Simulation summary

Task: estimate the HSE03 result for a (110) surface slab of PbZrF6 (~9 Å thick).
Answer: E_vac − E_VBM 9.40 eV

Task: estimate the HSE06 result for an ultrathin sheet of PtS2 [Pbca] (3-layer).
Answer: E_vac − E_VBM 5.90 eV

Q: What does LDA give for an ultrathin sheet of ZnTeMoO6 [P2_12_12] (2-layer)?
A: The E_vac − E_VBM is 8.11 eV.

Q: What does LDA give for a neutral W vacancy in a sheet of WMoS2Te2 (36-atom cell) (remark: doubtful)?
A: The E_vac − E_VBM is 4.54 eV.

Q: What does PBEsol give for a (10-11)-oriented SrMn2F6 surface [P-31m] (3.5 Å thick film)?
A: The E_vac − E_VBM is 4.51 eV.

Q: What does PBEsol give for a (001)-oriented In2HfO5 surface [Cmcm] (10.7 Å thick film)?
A: The E_vac − E_VBM is 6.18 eV.

Task: estimate the TASK result for a (110) surface slab of RaTe (~13 Å thick).
Answer: E_vac − E_VBM 3.75 eV

Q: What does r2SCAN give for a (010)-oriented Mg2CdTe3 surface [Cc] (13.7 Å thick film)?
A: The E_vac − E_VBM is 5.99 eV.

Q: What does LDA give for a (11-20)-oriented MgCdZn2Te4 surface [R3m] (6.6 Å thick film)?
A: The E_vac − E_VBM is 5.46 eV.

Q: What does PBEsol give for a (101)-oriented AuGaSe2 surface [P4_2/m] (13.2 Å thick film)?
A: The E_vac − E_VBM is 5.89 eV.

Task: estimate the PBEsol+SOC result for a (100)-oriented Hg2ZnS3 surface [Cmc2_1] (18.1 Å thick film).
Answer: E_vac − E_VBM 5.66 eV

Q: What does PBEsol give for the (001) surface of pyrite-type FeTe2 [Pa-3] (12.4 Å film)?
A: The E_vac − E_VBM is 4.64 eV.

Q: What does HSE06 give for a (11-20)-oriented BaIrPdO6 surface [P312] (7.8 Å thick film) (remark: doubtful: the run may have ended in a false, metastable or unconverged electronic or spin state)?
A: The E_vac − E_VBM is 5.95 eV.

Task: estimate the HSE06 result for a (11-20)-oriented MgCdSSe surface [P3m1] (10.4 Å thick film).
Answer: E_vac − E_VBM 6.77 eV

Task: estimate the HSE06 result for an ultrathin sheet of ZrNCl.
Answer: E_vac − E_VBM 7.21 eV

Q: What does r2SCAN+D4 give for a (001)-oriented alpha-BaCu2S2 surface (20.4 Å thick film)?
A: The E_vac − E_VBM is 2.82 eV.

Task: estimate the LDA+U result for a (100)-oriented YNiF5 surface [C2/c] (8.1 Å thick film) (remark: not the ground state).
Answer: E_vac − E_VBM 8.21 eV

Task: estimate the PBEsol result for a (100)-oriented KSnH surface [Ama2] (11.7 Å thick film).
Answer: E_vac − E_VBM 2.83 eV

Task: estimate the r2SCAN result for a (001)-oriented K2Pd3Te4 surface [Fmmm] (13.5 Å thick film).
Answer: E_vac − E_VBM 3.67 eV

Task: estimate the PBEsol+D3 result for a (010)-oriented Ca2SnSe4 surface [Pbam] (11.7 Å thick film).
Answer: E_vac − E_VBM 5.10 eV

Q: What does SCAN give for a (110)-oriented antifluorite Li2O surface (14.6 Å thick film)?
A: The E_vac − E_VBM is 5.21 eV.

Task: estimate the HSE06+D3 result for an ultrathin sheet of Sb2SeTe2 [P2_1/m] (2-layer).
Answer: E_vac − E_VBM 5.12 eV

Q: What does r2SCAN give for the (110) surface of In2AlAs3 [Cmc21] (8.2 Å film)?
A: The E_vac − E_VBM is 5.52 eV.

Q: What does PBEsol+U give for an ultrathin sheet of NpSeO5?
A: The E_vac − E_VBM is 7.26 eV.